Calculated properties

| crystal | symmetry | functional | result |
|---|---|---|---|
| Hf3S4 | Cmmm, #65 | DFT (r2SCAN) | interband ε2 at 3 eV 2.2; interband ε2 at 5 eV 4.5 |
| Cm(NO3)(SO4)·3H2O | P21/m, #11 | r2SCAN+rVV10 | mean Bader atomic volume of nitrogen 5.6 Å3; mean Bader atomic volume of hydrogen 1.8 Å3; ⟨V_Bader⟩(Cm) 16.1 Å3; mean Bader atomic volume of sulfur 3.5 Å3; mean Bader atomic volume of oxygen 15.1 Å3 |
| CsAgTeF6 | P1, #1 | DFT (r2SCAN) | splitting of the top two valence bands 0.50 eV |
| Hf4TaRu5 | P4/mmm | DFT (r2SCAN) | real part of the relative permittivity at 633 nm 10; absorptive part ε2 of the complex permittivity for 633 nm light 22 |